With r²SCAN, we obtain for monoclinic KCsGe₂F₆ [Pm, no. 6] (remark: doubtful: two programs disagree under PBEsol) an electron band mass of 2.95 mₑ.